First-principles data

Calculations on the reaction Ir(C2H4)2(Cp)* + O* → Ir(cyclo[CCHCHCHCH])(C2H4)2* + OH* on Ir(211) with harmonic transition-state theory on rev-vdW-DF2 (remark: this method missed its lab check on barriers) yield a 200 °C forward rate constant per site at unit coverages, log10(k/s⁻¹) of 3.5, a 300 °C forward rate constant per site at unit coverages, log10(k/s⁻¹) of 5.3, a 400 °C forward rate constant per site at unit coverages, log10(k/s⁻¹) of 6.6 and a log10 of the reverse rate constant in s⁻¹ at 300 °C, per site at unit coverages of -11.4.